Calculations on BeZn3SeTe3 (Amm2) with DD-RSH-CAM yield a calculated band gap of 2.44 eV.

Experiment gives unstrained ZnSe (F-43m) a band gap of 2.67 eV (300 K, direct). Calculations on zinc-blende ZnSe (F-43m) (-1.5% uniaxial strain along [111]) with GAM yield a calculated smallest direct gap of 1.154 eV.

Calculations on SrSnP2O8 (C2/m) with SevenNet-l3i5 (machine-learned potential) yield a bulk modulus of 65 GPa.

With r2SCAN meta-GGA, we obtain for Ga2AlPTe3 (Cm) a mean distance from Ga to its 4 nearest neighbours of 2.576 Å.

Calculations on NaLuO2 (P63/mmc) with B3LYP yield a calculated smallest direct gap of 5.713 eV.

With optB88-vdW, we obtain for RbLi2CuS2 (I4/mmm) an electron effective mass of 0.45 m_e.

Calculations on Pt2Cu2Al (I4/mmm) (at the lattice parameters of Co2Cu2Al) with DFT-LDA yield a density of states within about 0.2 eV of the Fermi level of 0.234 states/eV per atom.

Calculations on K4Ca2Cd2Bi3Sb (Fmm2) with DFT (PBEsol) yield a shear modulus (Hill average) of 11.96 GPa, a Young's modulus (Hill average) of 30.16 GPa, a highest zone-centre vibration of the computed cell of 198.8 cm⁻¹, an energy of mixing from K2CaCdSb2 and K2CaCdBi2 in the P-4m2 structure of 0.869 meV/atom, a Poisson's ratio (Hill average) of 0.261 and a longitudinal speed of sound in a polycrystal of 2.775 km/s.